Calculated properties

With DFT-r2SCAN, we obtain for the V_Ru–Cl complex in ruthenium monosilicide (space group Pm-3m, #221) (Cl coordination: 6 Si + 2 Ru) a partial charge on chlorine from Bader analysis of -0.96 e and a volume of the Cl atom's Bader basin of 14.7 Å³.
Calculations on AlMe3 adsorbed on bare anatase TiO2(101) (undissociated, 0.86 molecules/nm²) with r2SCAN+rVV10 yield a net Bader charge of the adsorbate of 0.24 e and a vacuum energy level shift on adsorption of 0.16 eV.
Calculations on H2O adsorbed on β-Si3N4(0001) with 6.0 NH2 and 6.0 NH per nm² (coverage 0.67 per nm², intact) with RPBE-D3//r2SCAN+rVV10 (remark: not checked against measurements) yield an E<sub>ads</sub> (negative for stable adsorption) of -0.55 eV.
Calculations on an N dangling bond (backed by two Si) near the interface of Si3N4 on Si(001) (3.3 Å into the amorphous Si3N4 from interface 1, total charge 0, reaction: N• + H2 → N-H + H) with DFT-HSE06 (remark: one path at one site in one model; the bonds that change differ from those named; an end point may not be fully relaxed; the path dips below its end; not checked against measurements) yield a relative energy of the final state (zero: separated neutral dangling bond and H<sub>2</sub> gas molecule) of 0.11 eV.
With DFT-PBEsol, we obtain for monoclinic (P21/c) ZrO2 with In on 12.5% of the cation sites and Ta on 12.5% of the cation sites (stress-free, one quasi-random Zr24In4Ta4O64 cell) (remark: not checked against measurements) a smallest of the three pseudocubic lattice parameters of 5.115 Å, a length of the middle pseudocubic axis of 5.198 Å and a largest pseudocubic lattice parameter of 5.289 Å.
Calculations on the gas-phase electron-impact dissociative ionization MoH<sub>5</sub> + e⁻ → MoH<sub>4</sub>⁺ (rearranged) + H + 2e⁻ with ωB97M-V//ωB97X-D3(BJ) (remark: not checked against measurements) yield a thermochemical threshold E<sub>th</sub>(0 K) of 10.00 eV.
With PBE0-D3(BJ)/SMD//B3LYP-D4 with 12 explicit outer waters, we obtain for NH<sub>2</sub>OH binding to [Ga(NH<sub>2</sub>OH)(H<sub>2</sub>O)<sub>5</sub>]³⁺ in water (giving [Ga(NH<sub>2</sub>OH)<sub>2</sub>(H<sub>2</sub>O)<sub>4</sub>]³⁺ + H<sub>2</sub>O) (ligand, in any protonation state: hydroxylamine) (remark: the same calculation in ωB97M-V/SMD missed its lab check; the method's mean absolute error on like measurements is 2.2 log units) a log stability constant (log₁₀ K) at 25 °C of 6.6.
With ωB97M-V//ωB97X-D3(BJ), we obtain for gaseous Mo(MeCp)(CO)2(NO) (name: dicarbonyl(methylcyclopentadienyl)(nitrosyl)molybdenum) (remark: not checked against measurements) an EA_vert of 0.16 eV, an AEA of 0.81 eV and a first VDE of the corresponding monoanion of 1.62 eV.
With scalar-relativistic r2SCAN, we obtain for the Si–Y pair (neutral atoms, isolated) (lowest-energy state found, with respect to the isolated atoms) (remark: not checked against measurements) an interaction energy at a separation of 0.2 Å of 10172.7 eV, an interaction energy at a separation of 0.25 Å of 6261.6 eV, an interaction energy at a separation of 0.3 Å of 4077.5 eV, an interaction energy at a separation of 0.35 Å of 2802.2 eV, an interaction energy at a separation of 0.4 Å of 2016.6 eV and an interaction energy at a separation of 0.45 Å of 1490.9 eV.
Calculations on a Zn atom (neighbours O at 1.91, 1.94, 1.99 and 2.00 Å; nearest metal Zn at 2.88 Å; 5.05 Å from the defect) at an O vacancy (charge +1; the missing O was bonded to 4 Zn; nearest metals Zn at 1.9 Å, Zn at 1.9 Å, Zn at 2.0 Å, Zn at 2.1 Å and Zn at 3.5 Å) in amorphous ternary oxide containing indium and zinc in a mole ratio of 1 to 5 with DFT-r2SCAN (remark: a learned potential made the glass; it may ionize in a larger cell; this form is never the stable one in HSE06) yield a s-projected atomic spin population (PAW sphere) of 0.004 electrons, a p contribution to the atom's net spin in its projector augmented-wave (PAW) sphere of 0.005 electrons and a d spin density integrated over the atom's PAW sphere of 0.003 electrons.
Calculations on the surface reaction HBr* + O* → OH* + Br* on the Si-terminated Mo<sub>5</sub>Si<sub>3</sub>(110) surface with RPBE//rev-vdW-DF2 (remark: not checked against measurements) yield a reaction energy E<sub>rxn</sub>, non-interacting separate adsorbates of -1.23 eV.
With r2SCAN+rVV10, we obtain for the band of the O-H stretch of hydrogen-bonded OH bonded to two Hf (one mode per cell) at the reacting site after the step O-H* + HfBr4 → O-HfBr3* + HBr on hydroxylated m-HfO<sub>2</sub>(-111) (2.3 terminal OH and 2.3 μ-OH per nm²) (in-plane cell area of 1.3 nm²) (remark: such values missed their lab check in r2SCAN+rVV10; the product may have lower forms; rough for a hydrogen-bonded group) a Morse estimate of the anharmonic vibrational wave number of 2749 cm-1.